{"formula": "ordered Hf₀.₅Zr₀.₅O₂", "sg": "Pc", "case": "platinum substitutional on hafnium (Pt_Hf), polar orthorhombic phase, Hf and Zr in alternate (001) planes, charge 0", "xc": "DFT-r2SCAN", "remark": "such values missed their lab check, which had only other elements", "initial-state shift in Zr 3d core-electron binding energy (ΔCEBE) from its perfect-crystal value, for a single atom 3.2 Å from the defect center [eV]": 0.09, "mean initial-state Zr 3d binding energy shift of 2 atoms at 3.4 Å from the defect centre, relative to the pristine crystal [eV]": 0.01, "initial-state shift in Hf 4f core-electron binding energy (ΔCEBE) from its perfect-crystal value, for a single atom 3.4 Å from the defect center [eV]": 0.10, "initial-state shift in Hf 4f core-electron binding energy (ΔCEBE) from its perfect-crystal value, for a single atom 3.6 Å from the defect center [eV]": 0.01, "initial-state shift in Zr 3d core-electron binding energy (ΔCEBE) from its perfect-crystal value, for a single atom 3.6 Å from the defect center [eV]": -0.05, "initial-state shift in Hf 4f core-electron binding energy (ΔCEBE) from its perfect-crystal value, for a single atom 3.8 Å from the defect center [eV]": -0.28}
{"formula": "amorphous In-Ga-Zn oxide (In:Ga:Zn = 3:1:1)", "case": "hydroxyl's O at interstitial H (charge +1)", "xc": "LAK with a full core hole on r2SCAN geometries", "remark": "such values missed their lab check; a learned potential made the glass; some sites include a lasting rearrangement of the glass", "average shift in the center of gravity of the O K-edge absorption spectrum relative to the same atom without the defect (16 sites) [eV]": 0.98, "ΔE_centroid (O K-edge XAS, same atom with defect minus without, min over 16 sites) [eV]": 0.63, "ΔE_centroid (O K-edge XAS, same atom with defect minus without, max over 16 sites) [eV]": 1.30, "1σ scatter of the O K-edge XAS center-of-gravity shift over 16 sites [eV]": 0.20}
{"formula": "aqueous Si(OH)₃-OSiH₃ + HF reaction (Si–O cleavage, SiO₂ cluster model)", "case": "4 further explicit waters, etchant at 1 mol/L, associative path", "xc": "ωB97M-V/C-PCM//B3LYP-D4", "remark": "this method missed its lab check", "reactant-complex free energy at 25 °C, referenced to the free reactants [kJ mol⁻¹]": 20.2, "G(TS1) − G(separated reactants) for Si–F formation at 25 °C [kJ mol⁻¹]": 69.6, "ΔG of the first intermediate (adduct) vs. separated reactants at 25 °C [kJ mol⁻¹]": 49.7, "relative Gibbs energy of the adduct INT2 (25 °C, separated reactants as zero) [kJ mol⁻¹]": 41.4, "relative free energy of the product complex (PC) at 25 °C, with the sum of the isolated reactants set to zero [kJ mol⁻¹]": 13.3}
{"formula": "CuAu-type In₀.₅Ga₀.₅As", "case": "silicon substitutional on gallium (Si_Ga), In and Ga in alternate (001) planes (the real alloy is mostly random), charge +1", "xc": "DFT-r2SCAN", "average Bader charge of 4 As atoms 2.4 Å from the defect center [e]": -0.77, "average Bader charge of 4 Ga atoms 4.1 Å from the defect center [e]": 0.68, "average Bader charge of 7 In atoms 4.2 Å from the defect center [e]": 0.71}
{"formula": "amorphous ternary oxide containing indium and zinc in a mole ratio of 2 to 1", "case": "H atom (of a hydroxyl; nearest O at 1.000 and 1.66 Å; its O has In at 2.19 Å (which has 7 O), In at 2.29 Å (4 O), In at 2.43 Å (5 O)) at interstitial H (charge -1; as a hydroxyl; nearest metals In at 2.5 Å, Zn at 2.6 Å, In at 2.7 Å, In at 2.9 Å and In at 2.9 Å)", "xc": "HSE06 on r2SCAN geometries", "remark": "such values missed their lab check, which had only other elements; a learned potential made the glass; it may ionize in a larger cell; metals trap two of the electrons, and in HSE06 such forms are almost never as stable as charge +1; includes a lasting rearrangement of the glass", "quadrupolar coupling C_Q(²H) [MHz]": 0.197, "electric-field-gradient (EFG) asymmetry η": 0.03}
{"formula": "clean W(110) surface", "case": "reaction Ru(EtCp)2 → Ru(EtCp)* + EtCp* (Ru(EtCp)2 = bis(ethylcyclopentadienyl)ruthenium) at a full inhibitor layer of pyridine (bound by pyridine → C5H4N* + ½ H2; 4.7 per nm²), less one molecule per cell,, 1.48 nm² cell, gas at 10 Pa", "xc": "transition-state theory on optB88-vdW//r2SCAN+rVV10", "remark": "not checked against measurements; a product has no bond to the surface, and might desorb; a spectator ligand has slipped on or left its metal; from a constrained structure, not a true saddle; the inhibitors move aside, over an unknown barrier; the true top may be higher; with estimated vibrations", "log10(r_net / s⁻¹) per site at 150 °C, competing reactions neglected": -23.3, "log10(r_net / s⁻¹) per site at 250 °C, competing reactions neglected": -19.2, "log10(r_net / s⁻¹) per site at 350 °C, competing reactions neglected": -16.3}
{"formula": "amorphous phase of In-Ga-Zn-O with 5:1:3 cation stoichiometry", "case": "O atom (bonded to 2 In and 2 Zn; 2.69 Å from the defect) at an O vacancy holding two H (charge +2; as one H on metal and a hydroxyl; the missing O was bonded to 2 In and 1 Zn; nearest metals In at 2.0 Å, In at 2.1 Å, Zn at 2.3 Å, In at 3.2 Å and Zn at 3.3 Å)", "xc": "LAK on r2SCAN geometries", "remark": "such values missed their lab check; a learned potential made the glass", "C_Q(¹⁷O) [MHz]": 3.29}
{"formula": "Si(OEt)4 adsorbed on amorphous InGaZnO4 with 6.9 OH per nm²", "case": "coverage 0.86 per nm², intact", "xc": "r2SCAN+rVV10", "remark": "partly dissociated, with a bond stretched by over 18%; one small patch, and a learned potential made the glass; the surface is metastable, as it has a lower form; a bond of the surface opens", "d_min(O_ads-Ga_surf) [Å]": 1.87, "d_min(Si_ads-O_surf) [Å]": 1.69, "smallest H-acceptor separation among surface-donated O-H···O hydrogen bonds [Å]": 1.68, "largest Si-O bond length change upon adsorption [Å]": 0.300, "largest C-O bond length change upon adsorption [Å]": 0.019}
{"formula": "the reaction Co(acac)3* → Co(acac)2* + acac* on Co/Si-terminated CoSi(100)", "case": "acac: acetylacetonate", "xc": "optB88-vdW//rev-vdW-DF2", "remark": "the same calculation in rev-vdW-DF2 missed its lab check; no saddle, and the path may rise further", "peak energy of the proposed reaction pathway with respect to the adsorbed reactant [eV]": 0.84, "apparent barrier along the proposed path, referenced to the gas-phase reactant [eV]": -1.48}
{"formula": "ferroelectric t-BaTiO₃(001) (P4mm) between (001)-oriented rhodium plates with no voltage across them", "case": "17 cation planes thick, ending in TiO2, fcc Rh strained to fit the film, abrupt single-domain model", "xc": "TASK on r2SCAN+rVV10 geometries", "remark": "not checked against measurements; carriers spilled into the film in r2SCAN+rVV10, so barriers and fields reflect a pinned band edge, not the interface", "E_⊥ in the film (normal to the film plane, negative if opposing P) [MV/cm]": -2.4}
{"formula": "O-covered Mo(110) (0.50 ML, threefold sites, 2×1)", "case": "Cl atom (in Cl3Hf; bonded to Hf, and to 2 Mo of the surface) of reacted HfCl4 (split into Cl3Hf (on Mo and O) and Cl (on Mo)), coverage 0.89 per nm²", "xc": "r2SCAN+rVV10", "remark": "other products may be lower", "d(Cl–Hf) [Å]": 2.51, "minimum Cl–Mo bond distance to the substrate [Å]": 2.69, "maximum Cl–Mo bond distance to the substrate [Å]": 2.89, "height z (z = 0 at the top heavy atom of the adsorbate-free surface) [Å]": 1.3}
{"formula": "H-terminated Si(100)-(2×1) (one H per dimer atom)", "case": "band of the symmetric C-H stretch of CH3 bonded to C (one mode per cell) at the reacting site after the step Si-H* + Hf(NEtMe)4 → Si-NEtMe* + HfH(NEtMe)3, 1.2 nm² cell", "xc": "r2SCAN+rVV10", "remark": "the product may have lower forms", "mean bond length ⟨r⟩ of the stretching bonds [Å]": 1.093, "Cartesian spring constant between the bonded atoms along the internuclear axis [eV/Å²]": 29.9}
{"formula": "rutile TiO₂ with 2 Ti replaced by Al and 1 oxygen vacancy in a supercell of 8 formula units", "case": "lowest arrangement found, (101) film at -2% biaxial strain, space group P1, the ideal rutile cell's axes, single domain at 0 K and fixed strain", "xc": "r2SCAN+rVV10 with PBEsol's Born charges and ε∞", "remark": "this method missed its lab check; undoped rutile TiO2 comes out much too soft", "orientationally averaged static dielectric constant": 41.1, "static relative permittivity along the film normal": 57.2, "a-axis static dielectric constant": 32.3, "total (electronic + ionic) dielectric constant along b": 31.4, "static dielectric tensor component ε_cc": 59.6}
{"formula": "NiSi (nickel monosilicide)", "sg": "Pnma", "case": "copper diffusion via vacancies, on Ni's site, paired with a vacancy of Ni, axes b < a < c", "xc": "optB86b-vdW on r2SCAN geometries", "remark": "not checked against measurements; activation energies built on it missed their lab check", "migration energy along [010] [eV]": 2.33, "upper bound on the migration barrier for three-dimensional diffusion [eV]": 2.53, "energy of the highest solute–vacancy exchange transition state above the lowest-energy solute–vacancy pair [eV]": 2.33}
{"formula": "a-Si₃N₄ with 4.3×10¹⁴ cm⁻² NH₂ and 4.3×10¹⁴ cm⁻² NH versus a-SiO₂ with 4.1×10¹⁴ cm⁻² OH", "case": "initial uptake of MoCl5 after the inhibitor acetylacetone (enol) (100 Pa; a layer with a one-molecule gap in each cell wherever it stays), precursor at 10 Pa", "xc": "transition-state theory on HSE06-D3(BJ)//r2SCAN+rVV10 (no better than guessing on published processes)", "remark": "r2SCAN+rVV10 missed its lab check on sticking probabilities; first steps on ideal surfaces, not a film's selectivity; one patch of a glass that a learned potential made; the slab has a lower form; this approach missed its lab check on selectivity; uptake on Si3N4 may be too high; uptake on SiO2 may be too low", "orders of magnitude by which the uptake rate on Si₃N₄ exceeds that on SiO₂ at 250 °C": 0.3, "orders of magnitude by which the uptake rate on Si₃N₄ exceeds that on SiO₂ at 400 °C": 1.1, "orders of magnitude by which the uptake rate on Si₃N₄ exceeds that on SiO₂ at 550 °C": -5.6}
{"formula": "uncovered (100) face of Si₀.₅Ge₀.₅, reconstructed into asymmetric dimers with primitive (2×2) periodicity", "case": "C atom (in C2H5; bonded to 2 H and C, and to Si of the surface) of reacted AlEt3 (split into C4H10Al (on Ge) and C2H5 (on Si)), coverage 0.82 per nm²", "xc": "PBEsol ΔSCF on r2SCAN+rVV10 geometries", "remark": "its lab check passed, but had no case like this; one random arrangement of the alloy; other products may be lower", "C 1s XPS binding energy referred to the vacuum level of the surface before adsorption and calibrated to a single measured peak [eV]": 288.85}
{"formula": "ferroelectric t-BaTiO₃(001) (P4mm) between (001)-oriented gold plates with no voltage across them", "case": "17 cation planes thick, ending in TiO2, fcc Au strained to fit the film, abrupt single-domain model, planes counted from the interface that the polarization points away from", "xc": "r2SCAN+rVV10", "remark": "not checked against measurements", "average cation Bader charge in cation layer 1 [e]": 2.25, "average cation Bader charge in cation layer 2 [e]": 1.56, "average cation Bader charge in cation layer 3 [e]": 2.30, "average cation Bader charge in cation layer 4 [e]": 1.56, "average cation Bader charge in cation layer 5 [e]": 2.30, "average cation Bader charge in cation layer 6 [e]": 1.56}
{"formula": "amorphous SiO₂ surface model (OH coverage = 4.1 nm⁻²)", "case": "band of the O-H stretch of hydrogen-bonded OH bonded to Si (one mode per cell) at the reacting site after the step O-H* + O-SiCl3* → (O)2SiCl2* + HCl (earlier: SiCl4 binds at O-H and loses Cl as HCl), 1.5 nm² cell", "xc": "rev-vdW-DF2", "remark": "not checked against measurements; one small patch, and a learned potential made the glass; the product may have lower forms", "IR intensity per cell with the field normal to the surface [km/mol]": 5.4}
{"formula": "amorphous In-Ga-Zn oxide (In:Ga:Zn = 2:1:2)", "case": "In atom (bonded to 6 O; 3.49 Å from the defect) at an O vacancy (charge +2; the missing O was bonded to 1 Ga and 3 Zn; nearest metals Ga at 2.1 Å, Zn at 2.2 Å, Zn at 2.3 Å, Zn at 2.7 Å and Zn at 3.2 Å)", "xc": "HSE06 on r2SCAN geometries", "remark": "such values missed their lab check, which had only other elements; a learned potential made the glass; includes a lasting rearrangement of the glass", "¹¹⁵In nuclear quadrupole coupling constant (C_Q) [MHz]": 159}
{"formula": "reaction Ru(C6H6)(chd)* → Ru(cyclo[CH2CHCHCHCHCH])(C6H6)* + H* on Ru(0001) precovered with 7.5 O per nm²", "case": "1.59 nm² cell, chd: 1,3-cyclohexadiene", "xc": "harmonic transition-state theory on r2SCAN+rVV10//rev-vdW-DF2", "remark": "the same calculation in rev-vdW-DF2 missed its lab check on clean surfaces' barriers; may be too fast, as any rise to the separated fragments isn't counted", "log10 of the rate constant of the forward reaction in s⁻¹ at 200 °C": -0.4, "log10 of the rate constant of the forward reaction in s⁻¹ at 300 °C": 2.0, "log10 of the rate constant of the forward reaction in s⁻¹ at 400 °C": 3.6}
{"formula": "shorted ZrO₂-based FeCAP (Pca21 phase, (001) orientation) with CoSi₂(001) electrodes terminated by cobalt", "case": "8 cation planes thick, fluorite-type CoSi2 strained to fit the film, abrupt single-domain model, polarization counted from cubic fluorite", "xc": "RPBE on r2SCAN+rVV10 geometries", "remark": "not checked against measurements", "E_⊥ in the film (normal to the film plane, negative if opposing P) [MV/cm]": 5.9}
{"formula": "Si(001)-2×1 with H background coverage around the reaction site and one C atom just beneath that site", "case": "reaction Si2H6(g) → SiH3* + SiH3* (dissociative adsorption) at the two atoms of one dimer (bare Si and bare Si), 2.36 nm² cell", "xc": "transition-state theory on r2SCAN+rVV10", "remark": "this method missed its lab check on barriers; a lower path may exist", "log₁₀ of the rate of crossing the barrier from the gas, per free site, in s⁻¹, at p = 1 Torr and T = 400 °C": 1.5, "log₁₀ of the rate of crossing the barrier from the gas, per free site, in s⁻¹, at p = 1 Torr and T = 600 °C": 1.6, "log₁₀ of the rate of crossing the barrier from the gas, per free site, in s⁻¹, at p = 1 Torr and T = 800 °C": 1.8, "log₁₀ of the rate of crossing the barrier from the gas, per free site, in s⁻¹, at p = 1 Torr and T = 1000 °C": 2.0, "log10 k_ads→TS (k in s⁻¹) at 400 °C": 9.1, "log10 k_ads→TS (k in s⁻¹) at 600 °C": 9.8}
{"formula": "Si₃N₄ (amorphous, 4.3 F and 4.3 NH per nm² of surface)", "case": "reaction Mo(CO)6 → MoC6O6* (in which the surface's Si-N bond parts), 1.16 nm² cell, gas at 10 Pa", "xc": "transition-state theory on r2SCAN+rVV10", "remark": "this method missed its lab check on sticking probabilities; its edge-sharing tetrahedra may be unusually reactive; one patch of a glass that a learned potential made; the slab has a lower form; with estimated vibrations", "log10 of the attempt frequency for reaction from the adsorbed state in s⁻¹ at 250 °C": 13.1, "base-10 logarithm of the unimolecular rate constant from the adsorbed state in s⁻¹ at 250 °C": -6.5}
{"formula": "gas-phase reaction TiCl3(OEt) → TiCl2(OEt) + Cl", "xc": "ωB97M-V//PBE0-D3(BJ)", "bond dissociation enthalpy, ΔH_298 [kJ mol⁻¹]": 370.1, "Gibbs free energy of reaction at 298 K and 1 bar [kJ mol⁻¹]": 327, "Gibbs free energy of reaction at 500 K and 1 bar [kJ mol⁻¹]": 298, "Gibbs free energy of reaction at 700 K and 1 bar [kJ mol⁻¹]": 269}
{"formula": "Ge (germanium)", "sg": "P6₃/mmc", "case": "I3 (T2) fault on the (0001) plane", "xc": "HSE06 on r2SCAN geometries", "remark": "not checked against measurements", "fault energy per unit area [mJ/m²]": -79.9}
{"formula": "baddeleyite-type hafnium(IV) oxide", "case": "carbon–nitrogen complex (C_O–N_O), charge +3, at a 3-fold site of O, C1 symmetry", "xc": "HSE06 at r2SCAN's lattice", "d(C–N) at the defect [Å]": 1.172}
{"formula": "amorphous Al₂O₃ film surface with an areal OH density of 7.2/nm²", "case": "reaction Mo(CO)6 → Mo(CO)5* + CO at a full inhibitor layer of ethanethiol (bound by EtSH + OH* → C2H5S* + H2O; 4.5 per nm²), 1.11 nm² cell", "xc": "r2SCAN+rVV10", "remark": "not checked against measurements; one patch of a glass that a learned potential made; the slab has a lower form", "energy of the adsorbed products relative to the separated reactants [eV]": 1.98, "reaction energy from the separated reactants to the separated products [eV]": 2.02}
{"formula": "aqueous-phase Si–H bond breaking induced by the OH⁻ ion in the Si native-oxide model cluster Si(OSiH₃)₂(SiH₃)–H", "case": "3 further explicit waters, etchant at 1 mol/L, associative path", "xc": "ωB97M-V/SMD//B3LYP-D4", "remark": "this method missed its lab check", "gas-phase electronic contribution to the activation free energy at 25 °C [kJ mol⁻¹]": -80.6, "continuum solvation component of the Gibbs free energy barrier at 25 °C [kJ mol⁻¹]": 51.4, "ZPE correction to the activation free energy at 25 °C [kJ mol⁻¹]": 5.2, "thermal enthalpy component of the free energy barrier at 25 °C [kJ mol⁻¹]": -3.8, "entropy term (-TΔS) of the free energy barrier at 25 °C [kJ mol⁻¹]": 64.8}
{"formula": "gaseous Mo(MeCp)(CO)(NO)", "case": "name: carbonyl(methylcyclopentadienyl)(nitrosyl)molybdenum", "xc": "ωB97M-V without VV10//ωB97X-D3(BJ)", "remark": "not checked against measurements", "orientationally averaged static electronic polarizability [Å³]": 20.2}
{"formula": "interstitial H in a non-crystalline In-Ga-Zn mixed oxide (In:Ga:Zn = 2:1:3 by moles of metal)", "case": "mean over sites", "xc": "DFT-HSE06", "remark": "a learned potential made the glass; not checked against measurements; the RPA puts such levels lower in energy; some of its traps are shallow in r2SCAN, and may ionise in a larger cell", "E_c − ε(+1/-1) [eV]": -0.75, "CTL (+1/-1) depth from the CBM, including any downhill hop at each charge [eV]": -0.75}
{"formula": "reaction Ni(acac)* → Ni(CH3C(O)CC(CH3)O)* + H* on Al/Ni-terminated NiAl(110)", "case": "acac: acetylacetonate", "xc": "harmonic transition-state theory on optB88-vdW//rev-vdW-DF2", "remark": "the same calculation in rev-vdW-DF2 missed its lab check on barriers; the barrier may be too low, as DFT didn't follow the whole path", "log10 of the rate constant of the forward reaction in s⁻¹ at 200 °C": 2.7, "log10 of the rate constant of the forward reaction in s⁻¹ at 300 °C": 4.5, "log10 of the rate constant of the forward reaction in s⁻¹ at 400 °C": 5.8, "log₁₀(k_−1/s⁻¹), reverse step, per site with θ = 1 for each reacting adsorbate, T = 300 °C": 5.2}
{"formula": "the gas-phase reaction Hf(N(CH3)2)3Cp + HOSiH2OSiH2OH → Hf(OSiH2OSiH2OH)(N(CH3)2)3 + CpH", "case": "second reactant: a molecular model of a pair of neighbouring silanols; surface modeled: silica", "xc": "PW6B95-D3(BJ)//ωB97X-D3(BJ)", "remark": "not checked against measurements; the new group bends back onto the metal, which a surface may not allow; a species has a lower, rearranged form", "enthalpy change from reactants to products at 298 K [kJ mol⁻¹]": -31.0}